Compound & Symmetry & Theory & Surface formation energy [J m-2] \\
\hline
(010)-oriented thallium(III) sulfide surface & Cc, #9 & r²SCAN+rVV10 & 0.28 \\
(110)-oriented V3LaO9 surface & C2221, #20 & r2SCAN & 0.44 \\
(013)-oriented MoTaB2 surface & Amm2, #38 & r2SCAN & 3.09 \\
(110)-oriented Ag2SrGe2 surface & I4/mmm, #139 & r2SCAN & 0.91 \\